| Crystal | Space group | Method | Room-temperature resistivity [micro-ohm cm] | observed |
|---|---|---|---|---|
| V | Im-3m | PBEsol | 24 | resistivity = 20 μΩ cm (bcc, 300 K) |